Calculated properties

| formula | system | functional | remark | adsorption energy (negative if bound) [eV] |
|---|---|---|---|---|
| freestanding MoS2 monolayer with adsorbed HfCl4 | molecular adsorbate, areal density 0.72 nm⁻² | rev-vdW-DF2//r²SCAN+rVV10 | not checked against measurements | -0.42 |